| Crystal | Method | Remark | ΔE_diss(0 K) [eV] |
|---|---|---|---|
| gas-phase dissociation ScCl2(OEt)⁻ → ScCl(OEt)⁻ + Cl | ωB97M-V//ωB97X-D3(BJ) | not checked against measurements | 5.47 |
| the gas-phase dissociation InPhCl2⁺ → InPhCl + Cl⁺ | ωB97M-V//ωB97X-D3(BJ) | not checked against measurements | 7.69 |
| cleavage of free BrF5⁺ into BrF4 and F with the charge retained on the F fragment | ωB97M-V//ωB97X-D3(BJ) | not checked against measurements | 6.89 |
| cleavage of free ReBr2⁺ into ReBr and Br with the charge retained on the Br fragment | ωB97M-V//ωB97X-D3(BJ) | not checked against measurements; a ground state's spin is unsure | 7.00 |
| the gas-phase dissociation CoI(CO)2⁺ → CoI(CO)⁺ + CO | ωB97M-V//ωB97X-D3(BJ) | not checked against measurements; a ground state's spin is unsure | 0.91 |
| gas-phase dissociation MoCp(OMe)2⁺ → Mo(OMe)2 + Cp⁺ | ωB97M-V//ωB97X-D3(BJ) | not checked against measurements; a ground state's spin is unsure | 6.20 |
| gas-phase dissociation SiCl(NHMe)⁻ → Si(NHMe)⁻ + Cl | ωB97M-V//ωB97X-D3(BJ) | not checked against measurements; a ground state's spin is unsure | 4.73 |
| the gas-phase dissociation TeOCl⁺ → TeCl + O⁺ | ωB97M-V//ωB97X-D3(BJ) | not checked against measurements | 8.04 |
| gas-phase dissociation Sc(MeCp)2⁺ → Sc(MeCp)⁺ + MeCp | ωB97M-V//ωB97X-D3(BJ) | not checked against measurements | 4.76 |
| unimolecular decomposition of the free CHCl cation to H + CCl⁺ | ωB97M-V//ωB97X-D3(BJ) | not checked against measurements | 3.02 |
| gas-phase dissociation AlMeCl⁺ → AlMe + Cl⁺ | ωB97M-V//ωB97X-D3(BJ) | not checked against measurements | 9.67 |
| the gas-phase dissociation Hf(NMe2)2(OEt)⁺ → Hf(NMe2)(OEt) + NMe2⁺ | ωB97M-V//ωB97X-D3(BJ) | not checked against measurements; a ground state's spin is unsure; the ion is taken intact, though it has a lower isomer | 7.05 |